Simulation summary

Crystal; Space group; System; Functional; Remark; Static dielectric constant
Al4 As3 Ga2 P3; #115; -; GGA-PBEsol; doubtful; 12
Al5C3N; P63mc; -1% uniaxial strain along [11-20]; GGA-PBEsol; -; 15
SiN2; Pa-3; +1% uniaxial strain along [111]; r²SCAN; -; 11
O1 Rb2 Se2 Zn2; #12; +2% uniaxial deformation along [100], cell otherwise fixed; r²SCAN; -; 10
Ba2 La4 O9 Sr1; #146; -; r²SCAN; -; 32
S2 Se3 Zn5; #44; -; r²SCAN; -; 9
B1 Li1 Se2; #122; at 4.5 GPa; r²SCAN; -; 8
Br2 Pb2 Te1; #166; -; DFT-LDA; -; 34